DFT results

With DD-PBE0 on HSE06 geometries, we obtain for Os on Ga's site in wurtzite GaN (P63mc) (charge 0, spin 1/2, about Cs symmetry, nucleus: Os with 4 N at 1.98 to 2.07 Å, part of the defect and with the most spin) an atomic spin population (Voronoi partitioning) of 0.617 electrons.